Simulation summary

Task: estimate the r2SCAN+rVV10 result for the neutral point defect Pt$_{Hf}$ in tetragonal AgHfPt$_2$ (space group P4/mmm, no. 123) (32-atom supercell).
Answer: density of states within about 0.4 eV of the Fermi level 0.306 states/eV per atom

Q: What does DFT-HSE06 give for tetragonal CoRhSi$_2$Sr$_2$ (space group P$\bar{4}$m2, no. 115)?
A: The formation energy is -0.59 eV/atom.

Task: estimate the DFT-r2SCAN result for a neutral C interstitial in La6In2NO (space group Fm-3m) (40-atom cell).
Answer: density of states within about 0.4 eV of the Fermi level 0.515 states/eV per atom

Q: What does vdW-DF3-opt1 give for MnP-type iridium monosilicide (010) (space group Pnma, no. 62) (8.1 Å thick film) (remark: doubtful: it includes the strain energy of another functional's geometry)?
A: The surface energy is 2.19 J/m2.

Task: estimate the DFT-HSE06 result for tetragonal Ni$_2$Y$_3$Zn (space group P4/mmm, no. 123).
Answer: density of states within about 0.2 eV of the Fermi level 0.589 states/eV per atom

Q: What does AM05 give for tetragonal strontium copper oxychloride (space group I4/mmm, no. 139)?
A: The density of states within about 0.4 eV of the Fermi level is 0.140 states/eV per atom.

Q: What does DFT-PBEsol give for pyrite-type lead dioxide (001) (10.8 Å thick film) (remark: doubtful: the gap is so narrow that the bands may be crossed or inverted)?
A: The calculated band gap is 0.08 eV.
When bulk PbO2 (β, P42/mnm) is measured, the optical gap is 1.7 eV.

Q: What does r2SCAN+SOC give for the neutral point defect Mg$_{Hg}$ (next to 3 S and 1 Se) in rhombohedral Hg$_3$MgS$_3$Se (space group R3m, no. 160) (32-atom cell, chemical potentials of the pure elements) (remark: doubtful: it includes the strain energy of another functional's geometry)?
A: The formation energy is -2.62 eV.

Task: estimate the DFT-r2SCAN result for the point defect C$_{Ge}$ (6-fold site) in titanite-type CaGe$_2$O$_5$ (space group C2/c, no. 15) (1 out of 8) (remark: doubtful).
Answer: substitution energy 4.70 eV

Task: estimate the PET-MAD-S 1.6 (machine-learned potential) result for the neutral point defect Au$_{Pd}$ in orthorhombic Ag$_5$Au$_2$Pd (space group Pbam, no. 55) (32-atom cell, chemical potentials of the pure elements).
Answer: formation energy 0.16 eV

Q: What does optB88-vdW give for RhGa4 (space group P-421c) (remark: doubtful: it includes the strain energy of another functional's geometry)?
A: The formation energy is -0.24 eV/atom.

Q: What does DFT-HSE06 give for the neutral point defect Vac$_{Zn}$ (site 1 of 5) in trigonal MgS$_3$Te$_3$Zn$_5$ (space group P3m1, no. 156) (36-atom supercell)?
A: The calculated gap between filled and empty levels is 0.000 eV and the largest spin moment on one atom is 0.047 μB.

Task: estimate the DFT-PBEsol result for a (100) slab of MgRh$_2$Zn$_2$ (~14 Å thick, indexed on the ordered crystal's axes).
Answer: work function 4.38 eV

Q: What does DFT-PBEsol give for the (100) surface of AlHfNbO6 (space group P42nm) (4.7 Å film)?
A: The calculated smallest direct gap is 3.351 eV.

Q: What does HISS give for monoclinic HgI$_2$Pb$_2$S$_2$ (010) (space group C2/m, no. 12) (6.6 Å thick film)?
A: The ionization potential is 6.41 eV.

Task: estimate the vdW-DF-cx result for P substituting for C in BaCF (space group C2/m) (1 in 8) (remark: doubtful: it includes the strain energy of another functional's geometry).
Answer: substitution energy 0.95 eV

Q: What does SG4 give for the (100) surface of Pt2Cu13 (space group P-1) (10.6 Å film)?
A: The work function is 4.46 eV.

Task: estimate the DFT-PBEsol result for tetragonal strontium hafnate.
Answer: calculated widest gap near the Fermi level 4.195 eV and calculated gap between filled and empty levels 4.195 eV
In experiments on SrHfO3 (cubic perovskite, Pm-3m), the band gap is 6.1 eV.

Q: What does HISS give for a neutral Ta-on-Te antisite (site 2 of 3) in TaW3S5Te3 (space group Pm) (24-atom cell)?
A: The density of states within about 0.4 eV of the Fermi level is 0.120 states/eV per atom.

Task: estimate the PET-OMat-S (machine-learned potential) result for the point defect Co$_{Pd}$ in tetragonal Fe$_2$MnNi$_7$Pd$_2$ (space group P$\bar{4}$m2, no. 115) (1 out of 8).
Answer: substitution energy 0.15 eV

Q: What does DFT-PBEsol give for double perovskite CoFeLa$_2$O$_6$ (space group R$\bar{3}$, no. 148)?
A: The magnetic moment is 0.50 μB/atom.

Q: What does rev-vdW-DF2 give for orthorhombic Al$_4$CrHf (space group Pmma, no. 51)?
A: The density of states within about 0.4 eV of the Fermi level is 0.579 states/eV per atom, the spin polarisation near the Fermi level is -8.75 % and the largest spin moment on one atom is 1.056 μB.

Q: What does PET-MAD-S 1.6 (machine-learned potential) give for monoclinic Ru$_2$Si$_4$Zr$_3$ (space group C2/m, no. 12)?
A: The bulk modulus is 156 GPa.

Q: What does HSE12 give for cubic Ba$_2$MnO$_6$Po (110) (space group Fm$\bar{3}$m, no. 225) (8.7 Å thick film) (remark: not the ground state; doubtful: it includes the strain energy of another functional's geometry)?
A: The surface energy is 1.15 J/m2.